DFT results

Task: estimate the DFT (PBEsol) result for CNb2 [P-3m1] (-3.6% axial strain in the [0001] direction).
Answer: density of states N(E) averaged over approximately E_F ± 0.2 eV 0.572 states/eV per atom, mean Fermi velocity ⟨v_F⟩ 3.282 10⁵ m/s, E(ε) − E(0) 21.95 meV per atom and uniaxial tensile stress (negative in compression) -13.71 GPa

Q: What does DFT (PBEsol) give for C2NiY [Amm2]?
A: The density of states N(E) averaged over approximately E_F ± 0.2 eV is 0.321 states/eV per atom, the mean Fermi velocity ⟨v_F⟩ is 3.505 10⁵ m/s, the G_Hill is 104.8 GPa, the E_VRH is 260.9 GPa, the Poisson's ratio (Voigt–Reuss–Hill average) is 0.244 and the longitudinal wave velocity of the polycrystalline aggregate is 7.170 km s⁻¹.

Task: estimate the HSE06 hybrid DFT result for Mo5TaW2 [I4/mmm].
Answer: density of states N(E) averaged over approximately E_F ± 0.2 eV 0.407 states/eV per atom

Q: What does AM05 give for CLaNi2P [Cmcm]?
A: The density of states N(E) averaged over approximately E_F ± 0.2 eV is 0.809 states/eV per atom.

Q: What does optB88-vdW give for AlCo4GeIn2 [Pmmm] (+3% isotropic strain within the (001) plane)?
A: The density of states N(E) averaged over approximately E_F ± 0.2 eV is 0.547 states/eV per atom, the spin polarization near E_F is 27.43 % and the largest on-site spin moment is 0.616 μ_B.

Task: estimate the HSE06 hybrid DFT result for BiIn [P4/mmm].
Answer: density of states N(E) averaged over approximately E_F ± 0.2 eV 0.457 states/eV per atom and mean Fermi velocity ⟨v_F⟩ 11.27 10⁵ m/s

Q: What does HSE06 hybrid DFT give for Pt3Rh [Pm-3m] (at a pressure of 4 GPa)?
A: The density of states N(E) averaged over approximately E_F ± 0.2 eV is 1.285 states/eV per atom and the mean Fermi velocity ⟨v_F⟩ is 3.960 10⁵ m/s.

Q: What does DFT (PBEsol) give for Co4FeRu3 [Im-3m]?
A: The density of states N(E) averaged over approximately E_F ± 0.2 eV is 1.540 states/eV per atom, the spin polarization near E_F is -46.33 % and the largest on-site spin moment is 2.982 μ_B.

Q: What does DFT (PBEsol) give for Mg4RhPd2Au [R-3m] (-2% uniaxial strain along [0001])?
A: The density of states N(E) averaged over approximately E_F ± 0.2 eV is 0.421 states/eV per atom, the E(ε) − E(0) is 3.558 meV per atom and the uniaxial tensile stress (negative in compression) is -3.752 GPa.

Q: What does DFT-LDA give for Al3CuPt4 [P4/mmm] (cell parameters taken from Ni4CuAl3)?
A: The density of states N(E) averaged over approximately E_F ± 0.2 eV is 0.338 states/eV per atom.

Q: What does BLYP give for Ni3Sn4 [C2/m] (sheared by +1.2% between the [010] and [100] axes)?
A: The density of states N(E) averaged over approximately E_F ± 0.2 eV is 0.426 states/eV per atom.

Q: What does r2SCAN meta-GGA give for AgInSn8 [C222]?
A: The density of states N(E) averaged over approximately E_F ± 0.2 eV is 0.465 states/eV per atom.